Computed values

Calculations on Co2AgAl3 in Cm with SevenNet-0 (machine-learned potential) yield a modulus of rigidity (Hill average) of 45.62 GPa, a Young's modulus (Voigt–Reuss–Hill average) of 123.1 GPa, a ν$_{H}$ of 0.349, a polycrystalline longitudinal sound velocity of 5.624 km/s, a shear sound speed (polycrystalline) of 2.706 km/s and a Debye temperature from elastic constants of 379.2 K.